At the LC-ωPBE-D3(BJ)/SMD//B3LYP-D4 with no outer waters and a literature proton hydration energy level, the aqueous half-reaction [Ru(NH3)2(H2O)4]⁴⁺ + e⁻ ⇌ [Ru(NH3)2(H2O)4]³⁺ (remark: the same calculation in ωB97M-V/SMD missed its lab check; the method's mean absolute error on like measurements is 0.44 V) shows an E° vs SHE of 2.78 V.
At the HSE06 level, a pair made of the O vacancy and a Nb atom occupying a Zr lattice site in monoclinic ZrO₂ (charge -1, spin 1, on the O site with 4 Zr at a mean 2.21 Å, about C1 symmetry, nucleus: O with 3 Zr at 2.05 to 2.15 Å, 3.58 Å from the atom with the most spin) shows a p-projected spin magnetization within the atom's PAW sphere of 0.012 electrons.
At the transition-state theory on rev-vdW-DF2//r2SCAN+rVV10 level, the etch step (*O)2SiF2 + Cl2(g) → (*O)SiClF2 + *OCl (Cl2 breaking the Si-O back bond) on amorphous SiO₂ with 4.1 F/nm² (at a site where one Si atom starts bonded to F at 1.56, F at 1.58, O at 1.60, O at 1.61 Å, 1.45 nm² cell) (remark: r2SCAN+rVV10 missed its lab check on barriers; a lower path may exist; one patch of a glass that a learned potential made; one site of one small amorphous model; the surface is metastable, as it has a lower form) shows a log10 of the reaction rate per free site (s⁻¹) from the gas at 1 Torr and 25 °C of -38.0, a log10 of the reaction rate per free site (s⁻¹) from the gas at 1 Torr and 250 °C of -20.6, a log10 of the reaction rate per free site (s⁻¹) from the gas at 1 Torr and 600 °C of -11.2, a common logarithm of the elementary-step rate constant in s⁻¹ at 25 °C, referenced to the adsorbed state of -32.6, a common logarithm of the elementary-step rate constant in s⁻¹ at 250 °C, referenced to the adsorbed state of -13.4 and a common logarithm of the elementary-step rate constant in s⁻¹ at 600 °C, referenced to the adsorbed state of -3.2.
At the ωB97M-V/C-PCM//B3LYP-D4 level, aqueous-phase Al–O bond scission by HF + H₃O⁺ in the Al₂O₃ model cluster AlCl₂(H₂O)-OAl(OH)₂(H₂O) (3 further explicit waters, etchant at 1 mol/L, its parts already together, a path on which the metal first binds the new group) (remark: this method missed its lab check; the metal has fewer neighbors than in many solids, so may react far more easily than its film; the metal may hold too few waters; ωB97M-V's barriers on metals are below measured ones; forms with a further bridge, which can be much lower, were left out) shows an effective activation Gibbs energy at 25 °C (maximum rise above the lowest preceding minimum, reactants included) of 49.3 kJ mol⁻¹ and a log₁₀(k_TST/s⁻¹) per bond (25 °C, [preassociated etchant] = 1 M) of 4.2.
According to HSE06, a pair made of a Mg atom occupying a Si lattice site and a Mg atom occupying a Si lattice site in 4H-SiC (4H polytype, charge +1, spin 5/2, on the hexagonal site of Si and the quasi-cubic site of Si, about Cs symmetry, nucleus: C with 2 Si at 1.81 to 1.82 Å and 2 Mg at 2.06 to 2.08 Å, with the most spin) has a carbon-13 contact hyperfine coupling of 8.07 MHz, an axial component b of the carbon-13 hyperfine tensor (A∥ = a + 2b) of 10.0 MHz, a site spin magnetisation (Voronoi-cell integration) of 0.660 electrons, a N_s↑ − N_s↓ in the atom's PAW sphere of 0.018 electrons and a p-projected spin magnetization within the atom's PAW sphere of 0.356 electrons.
According to RPBE on r2SCAN geometries, Pt on Ta's site in amorphous TaB2 (mean over sites) (remark: not checked against measurements; a learned potential made the glass) has a substitutional energy with respect to bulk platinum and bulk tantalum of 1.70 eV.
According to DD-PBE0 on HSE06 geometries, an Ir atom occupying a Ga lattice site in monoclinic Ga₂O₃ (charge +2, spin 1, on the Ga site with 6 O at a mean 2.00 Å, about Cs symmetry, nucleus: Ir with 6 O at 1.91 to 2.01 Å, part of the defect and with the most spin) (remark: transition-metal guests' couplings missed their lab check; the orbital term is left out, and may be large; the isotropic part lacks core polarization) has an anisotropic ¹⁹³Ir hyperfine constant b (A∥ = a + 2b) of 10.7 MHz.
At the PBEsol ΔSCF on r2SCAN+rVV10 geometries level, a Mo atom (bonded to O and 4 Cl, and to O of the surface) of intact adsorbed MoOCl4 on (001)-oriented anatase TiO₂ after surface hydroxylation (4.7 × 10¹⁴ terminal OH groups/cm²) (coverage 0.78 per nm²) (remark: not checked against measurements; the real surface's full reconstruction is left out; less sure, as electrons probably drifted into a level that the hole pulls down; less sure for a transition metal in a compound) shows a Mo 3d5/2 core-electron binding energy shift (ΔCEBE) from Mo attached to O and 4 Cl in gaseous MoOCl₄ of -1.38 eV.
According to r2SCAN+rVV10 on rescaled r2SCAN geometries, one I atom captured by the Si monovacancy in cubic Ni3 Si1 [Pm3̄m] (I next to 12 Ni) (remark: not checked against measurements; the lowest interstitial has a host atom off its site, which may take a high barrier to reach; the whole cell distorts with the interstitial, so it may depend much on the cell's size; the small cell strains the interstitial, raising its energy) has a vacancy trapping energy of interstitial iodine neglecting zero-point energy (positive when trapping is favorable) of 7.21 eV and a vacancy trap binding energy for the iodine interstitial (attraction positive, r2SCAN ZPVE included) of 7.21 eV.
According to RPBE on r2SCAN geometries, the recoil ejection of F from the surface of initially bare monoclinic HfO2(-111), then modified (added HF: 1.5 per nm²) (kick along the outward normal to the F atom, which has 1 F-Hf bond to the surface and lies 0.07 Å below the highest atom, 1.31 nm² cell at 0 K) (remark: not checked against measurements) has an E_removal (neutral F to infinite separation, unrelaxed) of 6.90 eV.
At the r2SCAN+rVV10//rev-vdW-DF2 level, the reaction MoCp(CO)2(NO)* → MoCp(CO)2* + NO* on Mo(321) precovered with 6.6 CO per nm² (1.67 nm² cell) (remark: the same calculation in rev-vdW-DF2 missed its lab check on clean surfaces' barriers; the saddle has no imaginary mode on a rigid slab; the layer rearranges into a higher form than its reference, and a lower one may exist) shows an E_TS − E_IS, with the adsorbed reactant as initial state of 0.96 eV and a transition-state level on the energy profile, with the gas-phase reactant as zero of -4.55 eV.
According to DD-PBE0, a single F-for-O substitution in an amorphous oxide with cation composition In:Ga:Zn = 1:3:2 (at an O site originally bonded to Ga at 1.84 Å, Ga at 1.85 Å, Zn at 1.99 Å) (remark: a learned potential made the glass; not checked against measurements; one site in one model; it settled at another place or with other bonds) has a Fermi level, counted upwards from the conduction band minimum, at which the ion takes two electrons and parts into a neutral O vacancy and a distant ion (charge +1) of -0.21 eV.
According to r2SCAN+rVV10, polar orthorhombic (Pca21) ZrO2 with uncompensated vacancies on 1.56% of the O sites (clamped to the polar phase's (111) plane at -2% biaxial strain, in its own lowest orientation, Zr32O63 cell) (remark: not checked against measurements) has a calculated E_g (counting any defect levels) of 1.77 eV.
According to LC-ωPBE-D3(BJ)/SMD//B3LYP-D4, Ge-N scission by HCl at an oxidized Ge nitride surface (aqueous, cluster model GeF₃-NHGe(OH)₃) (3 further explicit waters, etchant at 1 mol/L, its parts already together, an alternative to the lowest path found, associative path) (remark: this method missed its lab check; rough, as a constrained structure stands in for a saddle) has an effective activation Gibbs energy at 25 °C (maximum rise above the lowest preceding minimum, reactants included) of 51.5 kJ mol⁻¹.
According to r2SCAN+rVV10, initially bare Rh(111), after adsorbing 12.1 O per nm² (0.75 nm² cell) (remark: a rebuilt layer, which a real surface needn't reach; r2SCAN+rVV10's magnetism here may be an artefact) has a Q_Bader (mean) of added O bound to 3 Rh of -0.73 e and a r(O-Rh), average bond length for added O atoms bonded to 3 Rh of 1.969 Å.
At the r2SCAN+rVV10 with HSE06 band edges level, Sn on Al's site in Al2SbAs [P-4m2] (an ordered alloy, with the pure elements as reservoirs) (remark: not checked against measurements) shows a formation energy for E_F in the middle of the band gap of 0.88 eV and a ground-state defect charge for E_F − E_V = E_g/2 of 1 e.
According to r2SCAN on r2SCAN+rVV10 geometries, the reaction Si-CH3 + CH3OH → Si-OCH3 + CH4 of one molecule with one Si-CH3 bond in porous organosilicate glass (SiCOH) with a CH3:Si ratio of 2:3 (Si₂₇C₁₈O₄₅H₅₄ model) (at one 1.84 Å bond picked as typical, with the attacked Si bonded to 3 O and 1 C, and the leaving C to 3 H and 1 Si at angles of 109°, 111° and 112° to the bond) (remark: not checked against measurements; the glass is a bond-switching model) has an E(pre-reaction complex) − E(empty glass) − E(free molecule) of -0.30 eV.
According to r2SCAN+rVV10 on rescaled rev-vdW-DF2 geometries, a single Nb-for-Co substitution 3.0 Å under the mixed Co–Si termination of CoSi(100) (remark: the same calculation in rev-vdW-DF2 missed its lab check on pure metals; the slab may have a lower magnetic state) has a seg. energy (ref. like site at depth 4.3 Å, negative favors this site) of -0.75 eV.
According to r2SCAN, an extra Ge atom in amorphous ZrO2 (charge +2, mean over cells' lowest sites) (remark: this method missed its lab check; a learned potential made the glass) has a distance from Ge to its nearest neighbor of 1.87 Å.
At the DD-PBE0 on HSE06 geometries level, a pair made of a Mg atom occupying an Al lattice site and a Ge atom occupying an Al lattice site in corundum (Al₂O₃) (charge -1, spin 1/2, about C3 symmetry, nucleus: Ge with 6 O at 2.02 to 2.04 Å, part of the defect and with the most spin) (remark: this charge is never the stable one) shows a ⁷³Ge NQCC (eQV_zz/h) of 6.92 MHz and a site spin magnetisation (Voronoi-cell integration) of 0.408 electrons.
At the ωB97M-V/SMD//B3LYP-D4 level, the aqueous cleavage of the Si-N bond of Si(OSiH3)(NH2)2-NHSiH3 (a cluster model of silicon oxynitride) by F⁻ with NH4⁺ (3 further explicit waters, etchant at 1 mol/L, its parts already together, associative path) (remark: this method missed its lab check) shows a Gibbs free energy of the reactant complex relative to the separated reactants at 25 °C of 20.9 kJ mol⁻¹, a free energy of the Si–F bond-forming transition state TS1 relative to the isolated reactants at 25 °C of 45.5 kJ mol⁻¹, a relative free energy ΔG of the adduct IM1 at 25 °C (separated reactants taken as zero) of 26.0 kJ mol⁻¹, a relative Gibbs energy of TS2 (hydrogen transfer, 25 °C, separated reactants as zero) of 45.1 kJ mol⁻¹, a Gibbs energy ΔG of the 2nd intermediate (addition complex) relative to the infinitely separated reactants at 25 °C of 20.7 kJ mol⁻¹ and a G_rel of the 3rd TS (Si-N bond-breaking step, T = 25 °C, zero at isolated reactants) of 28.6 kJ mol⁻¹.
According to r2SCAN+rVV10, indium adatom on free-standing single-layer 1T-HfSe₂ has a charge state with the lowest formation energy at midgap E_F of 1 e.
According to RPBE, a pair made of the Ta vacancy and a Sn atom occupying a Ta lattice site in WC-type TaN (in the lowest form on its migration path) (remark: a rival form or path lies close; not checked against measurements) has a defect relaxation volume of 2.4 Å^3.
According to r2SCAN, bismuth impurity atoms dissolved in cubic N1 Ti1 [Fm3̄m] (rich limits set by the pure elements or spontaneous vacancies, ignoring other compounds) (remark: this method missed its lab check) has a Ti-rich equilibrium activation enthalpy of diffusion via V_Ti, with its most stable site as the zero of energy of 5.32 eV, an equilibrium activation energy for diffusion by the N vacancy mechanism, relative to its most stable site (Ti-rich limit) of 3.95 eV, an equilibrium activation energy for diffusion by the Ti vacancy mechanism, relative to its most stable site (N-rich limit) of 3.11 eV and a N-rich equilibrium activation enthalpy of diffusion via V_N, with its most stable site as the zero of energy of 10.60 eV.
At the RPBE//rev-vdW-DF2 level, the reaction Ni(Me-amd)2* → Ni(CH3NC(CH3)NCH2)(Me-amd)* + H* on Al/Ni-terminated NiAl(110) precovered with 2.4 Me-amd per nm² (1.64 nm² cell, Me-amd: N,N'-dimethylacetamidinate) (remark: it binds differently on the clean surface) shows a transition-state destabilisation relative to the clean surface, both energies referenced to the gas (positive = less stable) of 4.30 eV.
According to HSE06 ΔSCF on r2SCAN geometries, a Ga atom (with a share of the trapped electrons; neighbours O at 1.84, 1.84 and 1.87 Å; nearest metal Ga at 2.40 Å; 1.68 Å from the defect) at an O vacancy (charge 0; the missing O was bonded to 2 Ga and 1 Zn; nearest metals Ga at 1.6 Å, Ga at 1.7 Å, Zn at 2.6 Å, Ga at 3.0 Å and Ga at 3.3 Å) in a-GaZnO (Ga:Zn = 5:1) (remark: not checked against measurements; a learned potential made the glass) has a XPS chemical shift ΔE_b of the Ga 2p level relative to its mean in the defect-free film of -0.72 eV.
According to r2SCAN, an O atom (bonded to 1 In and 2 Zn; 2.77 Å from the defect) at an O vacancy (charge 0; the missing O was bonded to 3 In and 1 Zn; nearest metals In at 1.7 Å, Zn at 1.9 Å, In at 2.5 Å, In at 2.6 Å and In at 3.2 Å) in amorphous 2:1:3 indium-gallium-zinc oxide (remark: not checked against measurements; a learned potential made the glass; includes a lasting rearrangement of the glass; with the core hole its sign may differ) has a ΔE_B(O 1s, initial state) with respect to the pristine-film O average of -0.26 eV and an initial-state contribution to the O 1s binding energy shift, referenced to the same atom with no defect present of 0.10 eV.
At the transition-state theory on rev-vdW-DF2//r2SCAN+rVV10 level, the etch step Cl2(g) → Cl (on a further Si) + Cl (on its neighbour Si), with the surface's Si-Si and Si-Si parted, and Si-H formed (the first reaction of Cl2 near the Si-Si back bond of (*Si)3SiH) on Si(111) covered by 1 ML H (one per top Si atom) (1.15 nm² cell) (remark: r2SCAN+rVV10 missed its lab check on barriers; another bond may react more easily) shows a log10 of the reaction rate per free site (s⁻¹) from the gas at 1 Torr and 25 °C of -2.2, a log10 of the reaction rate per free site (s⁻¹) from the gas at 1 Torr and 250 °C of -0.2, a log10 of the reaction rate per free site (s⁻¹) from the gas at 1 Torr and 600 °C of 1.0, a common logarithm of the elementary-step rate constant in s⁻¹ at 25 °C, referenced to the adsorbed state of 4.1, a common logarithm of the elementary-step rate constant in s⁻¹ at 250 °C, referenced to the adsorbed state of 7.5 and a common logarithm of the elementary-step rate constant in s⁻¹ at 600 °C, referenced to the adsorbed state of 9.3.
At the r2SCAN level, Si on Hf's site near the interface of HfO2 on Si(001) (3.6 Å into the amorphous HfO2 from interface 1, the upper (001) face of Si against HfO2, at a site bonded to 8 O) (remark: one site in one model; shallow levels aren't counted; includes a wider rearrangement of the stack) shows a Fermi-level-independent charge state within the band gap of Si of 0.00 e.
According to r2SCAN molecular dynamics, one impact of a neutral 5 eV H atom on bare Si0.5Ge0.5(100), with buckled dimers (p(2×2)) (incident along the normal, on a line that passes 0.80 Å from Ge at the top and 1.81 Å from Ge 1.5 Å below the top, slab at 0 K) (remark: not checked against measurements; one trajectory, not a mean) has a substrate broken-bond count (final state) of 0.00.
According to r2SCAN, a pair made of the Al vacancy and a Zn atom occupying an Al lattice site in wurtzite AlN (in its lowest form at each charge) (remark: the spin is unsure; not checked against measurements) has a minimum principal component of the elastic dipole tensor for q = 0 (positive = expansive) of 10.2 eV, a second-largest principal component of the elastic dipole tensor for charge state 0 (positive if the defect expands the lattice) of 12.1 eV and a P_1 in the 0 charge state (elastic dipole principal values ordered P_1 ≥ P_2 ≥ P_3, positive for dilatation of the crystal) of 12.7 eV.
According to r2SCAN, hydrogen interstitial (H_i) in a-In-Ga-Sn-O with In:Ga:Sn = 4:1:1 (mean over sites) (remark: a learned potential made the glass; not checked against measurements) has a lowest single-hop barrier, charge +1, proton hopping to another O of 0.77 eV.